Simulation summary

orthorhombic Al4 Ti1 W1 (space group Amm2, no. 38)
functional: EAM (force field)
remark: without LO-TO splitting
top optical phonon: 283 cm⁻¹

Pb5SeTe4 (space group I4/mmm), Sb substituting for Pb (next to 1 Se and 5 Te), 10% Sb
functional: LDA
remark: doubtful
net spin moment of the cell: 0.125 μB
largest spin moment on one atom: 0.034 μB